DFT results

Crystal	Symmetry	Functional	Lattice constant a [Å]	Lattice constant c [Å]
Ru$_7$Rh$_2$Pt$_5$	#156	r2SCAN meta-GGA	2.726	30.95